Calculated properties

RPBE gives Zn_6 cluster on TiN(111) with F at 100% of the next-layer N sites (before reaction with the surface) (remark: the same calculation in r2SCAN+rVV10 missed its lab check; a larger cell may hold a lower, longer shape; an idealized termination) a ΔE(upright or heaped − flat-lying) of -0.30 eV.

HSE06 at r2SCAN's lattice gives Hf on Ge's site next to P on Ge's site in alpha-quartz GeO2 (space group P3121) (charge +1, C1 symmetry, local vibrational mode: the 2nd highest of 9, mainly a stretch of O-P) (remark: its lab check passed, but had no case like this) a ν_harm of 1116 1/cm.

DFT (r2SCAN) predicts that the H_{i}–N_{O} center in c-indium sesquioxide (spin-polarized, total moment 1 μB at charge state +1 and 0 μB at charge state 0, not the lowest-energy structure but a metastable one at charge state +1) (remark: one charge is never the lowest (negative U); from an extrapolated curve; such barriers missed their lab check, and real ones can be far lower) has a Marcus electron-capture barrier, q = +1 of 0.25 eV.

harmonic transition-state theory on rev-vdW-DF2 gives the reaction Al(N(CH3)2)2I* → Al(N(CH3)2)I* + N(CH3)2* on Al/Cu-terminated θ-CuAl2(101) (remark: this method missed its lab check on barriers) a lg(k_fwd/s⁻¹) at 200 °C of 7.5, a lg(k_fwd/s⁻¹) at 300 °C of 8.6, a lg(k_fwd/s⁻¹) at 400 °C of 9.5, a lg(k_rev/s⁻¹) at 300 °C, site-normalised, unit coverages of 8.5 and a log₁₀ of the surface reaction probability per collision from the gas phase at 300 °C of 0.0.

G0W0@ωB97X-D3(BJ)//ωB97X-D3(BJ) gives gaseous Rh(NH2)(OAc)2 (name: bis(acetato)(amido)rhodium) (remark: not checked against measurements) a binding energy of occupied level 1, counted from the highest, with levels of like energy grouped of 8.7 eV, a binding energy of occupied level 2, counted from the highest, with levels of like energy grouped of 9.1 eV, a binding energy of occupied level 3, counted from the highest, with levels of like energy grouped of 9.8 eV, a binding energy of occupied level 4, counted from the highest, with levels of like energy grouped of 10.1 eV, a binding energy of occupied level 5, counted from the highest, with levels of like energy grouped of 11.0 eV and a binding energy of occupied level 6, counted from the highest, with levels of like energy grouped of 11.5 eV.

HSE06 ΔSCF on r2SCAN+rVV10 geometries gives a Zr atom (in C6H18N3Zr; bonded to 3 N, and to 2 O of the surface) of the adsorbed product of the step O-H* + Zr(NMe2)4 → O-Zr(NMe2)3* + HNMe2 on hydroxylated (-111) surface of monoclinic HfO2 (2.3 terminal OH/nm², 2.3 bridging OH/nm², 2.3 H2O/nm²) (surface coverage 0.76 nm⁻²) (remark: not checked against measurements; the product may have lower forms; less sure for a transition metal in a compound) a Zr 3d5/2 binding energy shift referenced to Zr bonded to 4 N in gas-phase tetrakis(dimethylamido)zirconium of 0.73 eV.

RPBE on r2SCAN geometries predicts that one impact of a neutral 15 eV Ar atom on rearranged form of amorphous Si3N4 with F and NH (incident along the normal, on a line that passes 1.77 Å from H 0.7 Å above the top and 1.30 Å from N at the top, slab at 0 K, at the moment of the greatest force on the projectile) (remark: not checked against measurements; one trajectory, not a mean; a learned potential made the glass) has an E_pot − E_pot(slab at rest, projectile at ∞) of 8.38 eV.

DFT (r2SCAN) predicts that the F-43m ZnTe host with nitrogen incorporated at 3.12% of the tellurium lattice positions (5.6×10²⁰ cm⁻³) (neutral dopants in a periodic supercell, undoped r2SCAN+rVV10 lattice parameters) (remark: the same calculation in HSE06 missed its lab check) has an effect of spin-orbit interaction on the optical effective mass m*_opt (pure host, rigid bands, equal hole count) of 13 %.

RPBE gives W Σ5 (001) twist GB (bcc) with Si (area per solute atom of 1.00 nm²) (remark: the same calculation in r2SCAN missed its lab check) a segregation energy at the most stable site, relative to a substitutional site in bulk W (negative = favorable segregation) of -1.46 eV.

DFT (r2SCAN) gives a Ga atom (bonded to 4 O; 3.96 Å from the defect) at interstitial H (charge -1; as a hydroxyl; nearest metals Ga at 2.4 Å, Ga at 2.6 Å, Zn at 2.6 Å, Ga at 2.7 Å and Zn at 2.9 Å) in amorphous gallium zinc oxide with an atomic Ga:Zn ratio of 5:1 (remark: such values missed their lab check; a learned potential made the glass; metals trap two of the electrons; includes a lasting rearrangement of the glass) a ⁷¹Ga quadrupole coupling constant (C_Q) of 10.5 MHz and an electric field gradient asymmetry parameter of 0.73.

LAK with a full core hole on r2SCAN geometries gives an O atom (neighbours In at 2.10 Å (which has 5 O), In at 2.11 Å (5 O), In at 2.14 Å (5 O); 1.68 Å from the defect) at an O vacancy (charge +2; the missing O was bonded to 3 In and 1 Zn; nearest metals In at 2.2 Å, In at 2.3 Å, Zn at 2.7 Å, In at 2.7 Å and In at 3.4 Å) in amorphous indium zinc oxide with an atomic In:Zn ratio of 5:1 (remark: such values missed their lab check; a learned potential made the glass) an oxygen K-edge absorption threshold shift ΔE relative to the same atom in the absence of the defect of 0.09 eV and a centre-of-gravity shift of the O K-edge absorption spectrum with respect to the same atom in the defect-free cell of 0.02 eV.

hybrid DFT (HSE06) predicts that Cu_{Y} in C-type yttrium(III) oxide (Y site, CN = 6 (O), d_avg = 2.28 Å, M = 2 μB (q = +2), 1 μB (q = +1)) (remark: the same atoms are lower as another defect; such values missed their lab check) has an effective harmonic phonon energy of the q = +2 potential energy curve in the +2/+1 configuration coordinate diagram of 33 meV, a reorganization energy in charge state +1, from the optimized geometry of charge state +2 of 1.17 eV, a dimensionless Huang–Rhys coupling constant S for the defect relaxing in charge state +1 from its charge +2 geometry of 28, an effective harmonic phonon energy of the q = +1 potential energy curve in the +2/+1 configuration coordinate diagram of 36 meV and a PL FWHM (0 K, electron capture, initial charge +2) of 0.49 eV.

rev-vdW-DF2 predicts that the band of the bend of NH bonded to N and two Rh (the higher in wavenumber of 2 such; one mode per cell) at the reacting site after the step N2H4 → NHNH2* + H* (N2H4 dissociates at a bond to H) on Rh(111) (clean) (1.0 nm² supercell) (remark: such values missed their lab check in r2SCAN+rVV10; the product may have lower forms) has a ν̃_harm of 1268 1/cm.

PBEsol on HSE06 geometries predicts that the Ga_{Al}–C_{O} center in sapphire (aluminium oxide) (charge -1, spin 1/2, about C1 symmetry, nucleus: Ga with 1 C at 1.86 Å and 5 O at 1.92 to 2.20 Å, part of the defect, 1.86 Å from the atom with the most spin) has a nuclear quadrupole coupling constant (NQCC) of gallium-69 of -54.7 MHz and an atomic spin population (Voronoi partitioning) of 0.016 electrons.

r2SCAN+rVV10 predicts that hexagonal La2O3(0001), initially bare, with 0.8 O per nm² each replaced by 2 Cl (surface unit cell of 1.20 nm²) (remark: from a provisional projection) has a mean Cl-La ICOHP for added Cl bonded to 3 La of -2.20 eV and a mean ICOBI per Cl–La bond, added Cl with 3 La neighbours of 0.34.

harmonic transition-state theory on RPBE//rev-vdW-DF2 gives the bond-breaking step CH3CH2I* → CH2CH2I* + H* on chlorine-precovered molybdenum (110), 8.9 Cl nm⁻² (1.12 nm² surface supercell) (remark: the barrier may be too high, as the path starts above the reactants' lowest state; the layer rearranges into a higher form than its reference, and a lower one may exist; the reactant is unbound in this method, so this means little) a lg(k_fwd/s⁻¹) at 200 °C of -13.8, a lg(k_fwd/s⁻¹) at 300 °C of -9.4 and a lg(k_fwd/s⁻¹) at 400 °C of -6.2.

DFT (r2SCAN) predicts that vacancy-assisted chromium migration in TaSi2 (tantalum disilicide) (space group #180) (replacing tantalum, with a tantalum-site vacancy as its partner) has a Bader atomic charge of chromium in the transition-state configuration of 0.60 e, a μ(Cr) at the transition state of 1.62 μB, a transition-state relaxation volume of -1.8 Å³ and a minimum Cr-Si distance at the transition state of 2.43 angstrom.

RPBE//r2SCAN+rVV10 gives the reaction 1/2 F2(g) → F(surface) on initially bare Ir(100), after adsorbing 13.6 F per nm² (1.18 nm² cell) (remark: r2SCAN+rVV10 missed its lab check) a mean energy change of the reaction on going from zero to this coverage of -2.18 eV and a mean energy change of the reaction on going from 10.2 nm⁻² to this coverage of -2.17 eV.

RPBE//r2SCAN+rVV10 gives the removal of one surface atom as GeCl(g) on Ge(111), H-capped at every top Ge atom, with Cl in place of 7.2 H per nm² (surface unit cell of 1.25 nm²) (remark: not checked against measurements; an upper bound) a ΔE_rem (minimum over sites found, any ligands supplied by the surface) of 2.72 eV.

r2SCAN on r2SCAN+rVV10 geometries predicts that a surface O atom (bonded to H and 2 Ti; 1.3 Å below the adsorbate-free surface's top heavy atom) beside intact adsorbed Si(nPr)(OMe)3 on hydroxylated anatase TiO2 (001) facet with 4.7 singly coordinated OH groups per nm² (surface coverage 0.78 nm⁻²) (remark: the real surface's full reconstruction is left out) has a ground-state Bader charge of O of -1.26 e and a final-state Bader charge of O, including the core-hole charge of -0.84 e.

optB88-vdW on rev-vdW-DF2 geometries predicts that an ordered monolayer of the amine C4H11N (R-NH2 → RNH2*, R = butyl) on unmodified titanium (0001) (molecular coverage 5.39 nm⁻², 2 per periodic cell) (remark: not checked against measurements; r2SCAN+rVV10's magnetism here may be an artefact; noisy by about 0.05 eV) has a substrate work function before coating of 4.58 eV.

DD-PBE0 on HSE06 geometries gives the Ga_{Sn}–Ga_{Sn} center in rutile stannic oxide (space group #136) (charge -1, spin 1/2, about Cs symmetry, nucleus: Sn with 6 O at 2.05 to 2.09 Å, 3.76 Å from the atom with the most spin) (remark: the isotropic part lacks core polarization) an a_iso(¹¹⁹Sn) of 10.2 MHz and an anisotropic part (A∥ − a)/2 of the ¹¹⁹Sn hyperfine interaction of -0.43 MHz.

HSE06 on r2SCAN geometries gives an O atom (bonded to 2 Ga and 1 Zn; 3.00 Å from the defect) at interstitial H (charge -1; as H on metal; nearest metals Ga at 1.6 Å, Zn at 2.1 Å, Ga at 2.3 Å, Ga at 2.9 Å and Ga at 3.1 Å) in amorphous Ga-Zn oxide (Ga:Zn = 2:1) (remark: such values missed their lab check; a learned potential made the glass; usually not the lowest form at this charge; includes a lasting rearrangement of the glass) a nuclear quadrupole coupling constant C_Q of ¹⁷O of 4.63 MHz.

optB88-vdW//rev-vdW-DF2 gives the reaction SiH3N(CH3)2* → N(CH3)2* + SiH3* on Si-terminated tetragonal WSi2(112) precovered with 14.5 Si per nm² (1.24 nm² surface supercell) (remark: the same calculation in rev-vdW-DF2 missed its lab check on clean surfaces' barriers; the search may have missed a lower arrangement of the layer) an intrinsic activation energy of the surface step, from the adsorbed reactant of 0.53 eV, an energy of the activated complex relative to the reactant in the gas phase of -0.69 eV and a ΔE_TS relative to the clean surface (gas-phase reference for both) of 0.00 eV.